Compound; Symmetry; Case; Method; Result
CaCu₃Mn₂Ti₂O₁₂; Im-3; randomly mixed alloy; r²SCAN+U; "mean nearest neighbour distances (Mn–O) 1.91 Å; mean nearest neighbour distances (Ti–O) 1.96 Å"
Sc0.233Hf0.767Ru; Pm-3m; random alloy; r2SCAN; "mean nearest neighbour distances (Sc–Ru) 2.81 Å; mean nearest neighbour distances (Hf–Ru) 2.79 Å"
PbSe0.378S0.622; Fm-3m; random alloy; r²SCAN+rVV10; "mean nearest neighbour distances (Pb–Se) 3.05 Å; mean nearest neighbour distances (Pb–S) 2.99 Å"
Mo0.25Ge0.75O2; P42/mnm; random alloy; r²SCAN+U; "mean nearest neighbour distances (Mo–O) 2.01 Å; mean nearest neighbour distances (Ge–O) 1.90 Å"
ZnTi₀.₅Ge₀.₅O₃; R-3; randomly mixed alloy; r2SCAN; "mean nearest neighbour distances (Ti–O) 1.97 Å; mean nearest neighbour distances (Ge–O) 1.91 Å"
SrW₀.₅Mo₀.₅O₄; I4₁/a; randomly mixed alloy; r2SCAN; "mean nearest neighbour distances (W–O) 1.79 Å; mean nearest neighbour distances (Mo–O) 1.77 Å"
Mg₂Ge₀.₈₈₆Si₀.₁₁₄; Fm-3m; randomly mixed alloy; r2SCAN; "mean nearest neighbour distances (Mg–Ge) 2.76 Å; mean nearest neighbour distances (Mg–Si) 2.75 Å"
InN₀.₉₆₇P₀.₀₃₃; P6₃mc; randomly mixed alloy; r2SCAN; "mean nearest neighbour distances (In–N) 2.17 Å; mean nearest neighbour distances (In–P) 2.45 Å"
Nb₅Ge₀.₇₅Ga₂.₂₅; I4/mcm; randomly mixed alloy; r2SCAN; "mean nearest neighbour distances (Nb–Ge) 2.78 Å; mean nearest neighbour distances (Nb–Ga) 2.79 Å; mean nearest neighbour distances (Ge–Ga) 2.56 Å; mean nearest neighbour distances (Ga–Ga) 2.52 Å"
Ba₄Nb₁.₂₅Ta₀.₇₅O₉; P6₃/m; randomly mixed alloy; r2SCAN; "mean nearest neighbour distances (Nb–O) 2.03 Å; mean nearest neighbour distances (Ta–O) 2.02 Å"
Nb₀.₂₃₃Zr₀.₇₆₇C; Fm-3m; randomly mixed alloy; r2SCAN; "mean nearest neighbour distances (Nb–C) 2.29 Å; mean nearest neighbour distances (Zr–C) 2.34 Å"
Ba₀.₀₉₅Pb₀.₉₀₅TiO₃; P4mm; randomly mixed alloy; r2SCAN; "mean nearest neighbour distances (Ba–O) 2.76 Å; mean nearest neighbour distances (Pb–O) 2.65 Å"
Ti2InN0.75C0.25; P63/mmc; random alloy; r2SCAN; "mean nearest neighbour distances (Ti–N) 2.09 Å; mean nearest neighbour distances (Ti–C) 2.11 Å"
HgCdTe (25.7% Hg); F-43m; randomly mixed alloy; r²SCAN+rVV10; "mean nearest neighbour distances (Hg–Te) 2.83 Å; mean nearest neighbour distances (Cd–Te) 2.82 Å"
Mo0.75Nb0.25Se2; R3m; random alloy; r²SCAN+rVV10; "mean nearest neighbour distances (Mo–Se) 2.53 Å; mean nearest neighbour distances (Nb–Se) 2.58 Å"
MgZnO (63.1% Mg); Fm-3m; randomly mixed alloy; r2SCAN; "mean nearest neighbour distances (Mg–O) 2.11 Å; mean nearest neighbour distances (Zn–O) 2.13 Å"